Calculated properties

When a neutral indium vacancy defect (Vac_In) in LaY2In [I-4m2, no. 119] (36-atom cell) is calculated with PBEsol, the electronic DOS in a window of about ±0.4 eV centered on the Fermi energy is 1.226 states/eV per atom. When TiNb3C2As2 [P3m1, no. 156] is calculated with PBEsol (remark: without LO-TO splitting), the top zone-centre optical mode is 631 cm⁻¹. We ran HSE06 on a (0 1 0)-oriented Sc2Se3 surface [P21/m, no. 11] (5.7 Å film) and found that its CBM depth below vacuum is 3.85 eV. When a (0 1 0)-oriented Ti4TaRu surface [C2/m, no. 12] (6.7 Å film) is calculated with MACE-MPA-0 (machine-learned potential), the surface energy σ is 1.94 J/m^2. We ran r2SCAN+D3(BJ) on a (0 0 1)-oriented Lu2ZrO5 surface [Cmcm, no. 63] (16.1 Å film) and found that its ionization potential (IP) is 4.68 eV. We ran PBEsol on a sheet of TaSe2 and found that its work function is 5.42 eV. We ran revPBE0 on ScPoBr [Pmmn, no. 59] and found that its calculated max. energy gap near E_F is 1.458 eV and its calculated HOMO-LUMO energy gap ΔE_HL is 1.458 eV. When a neutral indium-on-gold antisite (In_Au) in AuAg2In [P-3m1, no. 164] (36-atom cell, from the pure elements) is calculated with HSE06 (remark: doubtful: it includes the strain energy of another functional's geometry), the formation energy E_f is -0.23 eV. We ran r2SCAN on Sb substituting for Te (site 2 of 3) in Zn4STe3 [P3m1] (1 in 12) and found that its substitutional energy is 1.55 eV. When the (100) surface of YInV2O8 [I-4m2] (3.5 Å film) is calculated with PBEsol, the ionization potential (IP) is 7.26 eV. We ran HSE06 on a neutral iridium-on-gallium antisite (Ir_Ga) in Ir2Zn2Ga [P4/mbm, no. 127] (30-atom cell, from the pure elements) (remark: doubtful: it includes the strain energy of another functional's geometry) and found that its formation energy E_f is 2.62 eV. We ran r2SCAN on a tin substitutional on phosphorus (Sn_P) (site 2 of 5) in Ga5AlP5Sb [Pmm2, no. 25] (1 in 20) (remark: doubtful) and found that its total magnetization of the cell is 0.261 μB and its maximum spin magnetic moment on a single atom is 0.030 μB.